DFT results

With rVV10, we obtain for trigonal SnGeO₄ [No. 164] (+1% biaxial strain in the (0001) plane) (remark: doubtful) a c of 8.917 angstrom.
Calculations on tetragonal Pb₂ZrSnO₆ [No. 99] (-2.25% biaxial strain in the (100) plane) with GGA-PBEsol yield a c of 8.107 angstrom, a ρ of 8.752 g/cm³, an average nearest-neighbour interatomic distance of 2.124 angstrom, a shortest Zr–neighbor distance in the first coordination shell of 1.984 angstrom, a longest Zr bond length in the first coordination shell of 2.119 angstrom and a (100) out-of-plane strain of 1.564 %.